DFT results

With r²SCAN+rVV10//rev-vdW-DF2, we obtain for SiCl3CH3 adsorbed on Ru/Si-terminated CsCl-type RuSi(110) (remark: the same calculation in rev-vdW-DF2 missed its lab check on binding energies) a harmonic free energy of adsorption at 10 Pa (200 °C) of 0.60 eV, a harmonic free energy of adsorption at 10 Pa (300 °C) of 0.84 eV and a harmonic free energy of adsorption at 10 Pa (400 °C) of 1.08 eV.
Calculations on a single Ir adatom at an Zn-substituted A-type step of Ir(111), with every second edge atom replaced by Zn with transition-state theory on r²SCAN+rVV10 (remark: this method missed its lab check on barriers; the adatom is metastable, as it's lower once it enters or rearranges the surface; the added element's arrangement is assumed) yield a rate per path of hopping on the terrace (25 °C) of 85000 s⁻¹, a rate per path of hopping on the terrace (100 °C) of 2.7e+06 s⁻¹, a rate per path of hopping on the terrace (250 °C) of 1.4e+08 s⁻¹ and a rate per path of hopping on the terrace (400 °C) of 1.3e+09 s⁻¹.
Calculations on an O atom (bonded to 1 In, 1 Ga and 2 Zn; to 1 In and 3 Zn without the defect; 3.96 Å from the defect) at an O vacancy (charge +2; the missing O was bonded to 2 Ga and 1 Zn; nearest metals Ga at 1.7 Å, Zn at 1.9 Å, Ga at 1.9 Å, Zn at 3.3 Å and In at 3.3 Å) in amorphous In-Ga-Zn oxide (In:Ga:Zn = 1:1:2) with LAK on r²SCAN geometries (remark: such values missed their lab check; a learned potential made the glass; the structure isn't a minimum in HSE06; includes a lasting rearrangement of the glass) yield a quadrupole coupling C_Q of ¹⁷O of 1.69 MHz.
Calculations on a C atom (in C3H7Cl2Si; bonded to 2 H, C and Si) of reacted Si(nPr)Cl3 (split into C3H7Cl2Si (on O) and Cl (on Mo)) on O-covered Mo(110) (0.50 ML, threefold sites, 2×1) (surface concentration Γ = 0.89 nm⁻²) with r²SCAN ΔSCF on r²SCAN+rVV10 geometries (remark: its lab check passed, but had no case like this; other products may be lower) yield a core-level C 1s binding energy (from the Fermi level, calibrated to one measured line) of 284.48 eV.
Calculations on a Si atom (bonded to 2 H and 2 Si) of gaseous trisilane (Si3H8) (gas phase, single molecule) with r²SCAN+rVV10 yield a bond length Si-H of 1.49 Å and a bond length Si-Si of 2.34 Å.
With RPBE on rescaled r²SCAN geometries, we obtain for a free-standing 0.83 nm diameter [10-10] nanowire of WC (P-6m2) (26 atoms per repeat, as W13C13) a density of states at the Fermi level of 0.417 states/(eV atom).
Calculations on LuZn2 (Imma) (r2SCAN structure, axes a < b < c) with r2SCAN meta-GGA yield a ballistic conductance per area (across the (111) plane) of 0.568 ×10¹⁵ S/m².
With r²SCAN on r²SCAN+rVV10 geometries, we obtain for gadolinium substituting for gallium at the 180-degree domain wall on (10-10) in wurtzite GaN (IDB* zigzag wall, q = 0, 99 Å² of wall per defect, wall kept planar as it moves) (remark: not checked against measurements) a barrier for the wall to step through the defect (easier direction) of 3.389 eV, a barrier for the wall to step through the defect (harder direction) of 3.598 eV, a highest overall climb for the wall to pass the defect (easier direction) of 3.530 eV, a highest overall climb for the wall to pass the defect (harder direction) of 3.598 eV and a barrier for the same area of wall without the defect of 3.418 eV.